DFT results

Within r2SCAN+rVV10 with HSE06 band edges, tetragonal CdSiAs2(110)/tetragonal InGaP2(100) [zincblende (110)] (remark: not checked against measurements) is found to have a valence offset (film less substrate) of 0.20 eV and a conduction offset (film less substrate) of -0.13 eV.
Within r2SCAN+rVV10 with HSE06 band edges, cubic MgTe2(110)/monoclinic As2S3(010) is found to have a valence offset (film less substrate) of 1.00 eV and a conduction offset (film less substrate) of 0.04 eV.
Within r2SCAN+rVV10 with HSE06 band edges, cubic SiGe(110)/trigonal MgAl2C2(10-11) is found to have a valence offset (film less substrate) of 0.59 eV and a conduction offset (film less substrate) of -0.93 eV.
defect chalcopyrite ZnIn2Te4(100)/monoclinic Al2O3(100) was studied in r2SCAN+rVV10 with HSE06 band edges, where its valence offset (film less substrate) equals 2.10 eV and its conduction offset (film less substrate) equals -3.09 eV.
F-43m AgI(110) on I-42d AgInTe2(110) was studied in DFT-HSE06 (remark: not checked against measurements), where its valence offset (film less substrate) equals -0.60 eV and its conduction offset (film less substrate) equals 0.87 eV.
Within r2SCAN+rVV10 with HSE06 band edges, ilmenite-type CaSnO3(01-12)/cubic GaP(110) is found to have a valence offset (film less substrate) of -2.95 eV and a conduction offset (film less substrate) of -0.36 eV.
Within r2SCAN+rVV10, tetragonal CuGaSe2(110)/tetragonal Ga2AsP(100) [zincblende (110)] (remark: not checked against measurements) is found to have a valence offset (film less substrate) of 0.20 eV and a conduction offset (film less substrate) of -0.61 eV.
Within r2SCAN+rVV10 with HSE06 band edges, triclinic In4Sn3O12(001)/monoclinic As2Te3(001) is found to have a valence offset (film less substrate) of -2.90 eV and a conduction offset (film less substrate) of -0.78 eV.
Within r2SCAN+rVV10 with HSE06 band edges, cubic SrCl2(111)/tetragonal InGaSb2(100) [zincblende (110)] is found to have a valence offset (film less substrate) of -3.68 eV and a conduction offset (film less substrate) of 2.86 eV.
tetragonal HfO2(100)/cubic InP(110) was studied in r2SCAN+rVV10 with HSE06 band edges, where its valence offset (film less substrate) equals -2.95 eV and its conduction offset (film less substrate) equals 1.97 eV.
Within DFT-HSE06, P-4m2 Ga2AsP(001) [zincblende (100)] on I-42d ZnSiAs2(100), fit 4 (remark: not checked against measurements) is found to have a valence offset (film less substrate) of -0.05 eV and a conduction offset (film less substrate) of 0.02 eV.
Within r2SCAN+rVV10, cubic InAs(110)/tetragonal CdSnAs2(110) (remark: not checked against measurements) is found to have a valence offset (film less substrate) of -0.02 eV and a conduction offset (film less substrate) of 0.00 eV.